First-principles data

formula; symmetry; case; theory; formation energy [eV]
ThHf5N8; P4332; neutral N vacancy, N-rich; r²SCAN; 3.6
MgSc3ZrN5; Cm; neutral N vacancy, N-rich; r²SCAN; 3.4
Al5O6(AsO4); P2/m, #10; neutral O-site vacancy, in the oxygen-rich limit; r²SCAN; 1.9
CaTh4(AsO4)6; P1, #1; neutral O-site vacancy, in the oxygen-rich limit; r²SCAN; 2.1
PdSn2; I41/acd; neutral Pd vacancy, Pd-rich; r²SCAN; 1.5
TiSnBO3N; P3, #143; neutral N-site vacancy, in the nitrogen-rich limit; r²SCAN; 8.2
Fe2CoPt; P4/mmm, #123; neutral Fe-site vacancy, in the iron-rich limit; r²SCAN; 1.7
BiAl(BO3)2; R-3c, #167; neutral O-site vacancy, in the oxygen-rich limit; r²SCAN; 6.1
Rb2HgCd2Te4; Ibam; neutral Cd vacancy, Cd-rich; r2SCAN+rVV10; 1.6
MgFeO2; P2_1/c, #14; neutral Fe-site vacancy, in the iron-rich limit; r2SCAN+U; 1.0
Sr3V2O8; R-3m; neutral O vacancy, O-rich; r2SCAN+U; 5.3
MoTeO6; R-3; neutral O vacancy, O-rich; r²SCAN; 1.4
La19Ir4In17; P4/m, #83; neutral In-site vacancy, in the indium-rich limit; r²SCAN; 1.5
Na2MnTeO6; P-31c, #163; neutral O-site vacancy, in the oxygen-rich limit; r2SCAN+rVV10; 3.5
Pt11Ge6; C222, #21; neutral Pt-site vacancy, in the platinum-rich limit; r²SCAN; 0.8
Na2ScSbTe4; P2/m, #10; neutral Sb-site vacancy, in the antimony-rich limit; r2SCAN+rVV10; 2.2
Ca4Ga2As2S3; R-3m, #166; neutral S-site vacancy, in the sulfur-rich limit; r²SCAN; 5.3
AgCd4InTe2Se4; C2, #5; neutral Cd-site vacancy, in the cadmium-rich limit; r2SCAN+rVV10; 2.5
Pt2TiO6; P42/mnm; neutral O vacancy, O-rich; r²SCAN; 2.6
ScZr4Ir2Cu3Sn5; C2; neutral Cu vacancy, Cu-rich; r²SCAN; 1.6
GdGaO3; Pnma; neutral Ga vacancy, Ga-rich; r²SCAN; 9.2
YZr5N8; Pmn2_1, #31; neutral N-site vacancy, in the nitrogen-rich limit; r²SCAN; -2.7
CsAlGeO4; P2_1, #4; neutral O-site vacancy, in the oxygen-rich limit; r²SCAN; 3.7
CaPtSiO5; P-1; neutral O vacancy, O-rich; r²SCAN; 2.4
SrIn2P2; P6_3/mmc, #194; neutral In-site vacancy, in the indium-rich limit; r2SCAN+rVV10; 2.9
lithium metastannate; C2/m, #12; neutral O-site vacancy, in the oxygen-rich limit; r²SCAN; 4.4
CrZr31O15N33; P1, #1; neutral N-site vacancy, in the nitrogen-rich limit; r²SCAN; 0.7
Na2TlInS4; P2/m, #10; neutral In-site vacancy, in the indium-rich limit; r²SCAN; 4.3
NaBa3GaAs2Te2; P21/c; neutral Te vacancy, Te-rich; r2SCAN+rVV10; 4.2
CaMg2MoO6; R3, #146; neutral O-site vacancy, in the oxygen-rich limit; r²SCAN; 4.7
sodium wolframate; Fd-3m, #227; neutral O-site vacancy, in the oxygen-rich limit; r2SCAN+U; 5.2
TbHSe; P-6m2, #187; neutral Tb-site vacancy, in the terbium-rich limit; r²SCAN; 7.7